DFT results

Calculations on the surface reaction CH3Cl_ads → CH3_ads + Cl_ads on single-crystal Cu(111) with rev-vdW-DF2 yield a C-Cl distance in the transition state (breaking bond) of 2.55 Å, a magnitude of the transition state's imaginary frequency (rigid slab) of 205 cm-1, a net Bader charge on the adsorbate in the transition state of -0.36 e and a zero-point correction to the forward barrier of -0.13 eV.